First-principles data

Crystal & Space group & Case & Method & Softest optical mode frequency at q = 0 (negative if unstable) [1/cm] \\
\hline
Ti$_2$PtS$_4$Se$_2$ & C2/m & - & r²SCAN+D3(BJ) & -66.02 \\
Na$_2$AgCl$_3$ & Immm & -2% biaxial strain in the (001) plane & GGA-PBEsol & 59.81 \\